Al$_{2}$AsSb (R3m) ((11$\bar{2}$0) plane strained biaxially by +2%, remaining dimensions unchanged) was studied in PBEsol+D3(BJ), where its strain energy per atom equals 9.752 meV/atom and its direction-averaged in-plane stress σ$_{ip}$ (positive for tension) equals 2.899 GPa.
Within PET-MAD-S 1.6 (machine-learned potential), W$_{2}$MoGe$_{3}$Si$_{3}$ (I4mm) (+2% (001) biaxial strain) is found to have a strain energy per atom of 14.62 meV/atom and a direction-averaged in-plane stress σ$_{ip}$ (positive for tension) of 8.010 GPa.
Within PET-MAD-S 1.6 (machine-learned potential), rutile SnO$_{2}$ (P4$_{2}$/mnm) (shear strain of +1.2% between the [100] and [001] directions) is found to have a strain energy per atom of 0.528 meV/atom and a shear stress τ of 1.174 GPa.
PbSiC2 (P3m1) (-1.5% biaxial strain in the (10-10) plane) was studied in DFT-PBE, where its strain energy per atom equals 6.778 meV/atom and its direction-averaged in-plane stress σ$_{ip}$ (positive for tension) equals -5.178 GPa.
Within GFN1-xTB (tight binding), InGaP2 (P3m1) (+4.5% biaxial strain in the (0001) plane, other dimensions held) is found to have a strain energy per atom of 43.88 meV/atom and a direction-averaged in-plane stress σ$_{ip}$ (positive for tension) of 5.853 GPa.
Within MACE-MPA-0 (machine-learned potential), HfNiSi2 (Pmn21) (+1.5% uniaxial strain along [100], other dimensions held) is found to have a strain energy per atom of 2.363 meV/atom and a longitudinal stress in uniaxial tension (+) or compression (−) of 3.496 GPa.
WZ InP (-1% uniaxial strain parallel to [0001]) was studied in GFN1-xTB (tight binding), where its strain energy per atom equals 0.880 meV/atom and its longitudinal stress in uniaxial tension (+) or compression (−) equals -1.038 GPa.
Within PET-MAD-S 1.6 (machine-learned potential), Sn3GeO8 (I-42m) (+1.2% biaxial strain in the (001) plane) is found to have a strain energy per atom of 4.361 meV/atom and a direction-averaged in-plane stress σ$_{ip}$ (positive for tension) of 5.304 GPa.
FePd$_{6}$Au (P4/mmm) ((110) plane strained biaxially by +1.5%, remaining dimensions unchanged) was studied in EAM (force field), where its strain energy per atom equals 8.115 meV/atom and its direction-averaged in-plane stress σ$_{ip}$ (positive for tension) equals 5.680 GPa.
Within PET-OMat-S (machine-learned potential), Ta$_{2}$O$_{5}$ (Cmmm) (+3% uniaxial deformation along [100], cell otherwise fixed) is found to have a strain energy per atom of 13.31 meV/atom and a longitudinal stress in uniaxial tension (+) or compression (−) of 9.732 GPa.
Within PET-OMAD-S (machine-learned potential), Ag$_{3}$Cd$_{3}$Sn$_{2}$ (Pmm2) (shear strain of +2.25% between the [001] and [100] directions) (remark: doubtful: it relaxed to a cell whose proportions differ from the given one's by over 8%) is found to have a strain energy per atom of 0.369 meV/atom and a shear stress τ of 0.252 GPa.
3R-WS$_{2}$ (R3m) (-1.5% (0001) biaxial strain) was studied in GFN1-xTB (tight binding), where its strain energy per atom equals 5.899 meV/atom and its direction-averaged in-plane stress σ$_{ip}$ (positive for tension) equals -3.827 GPa.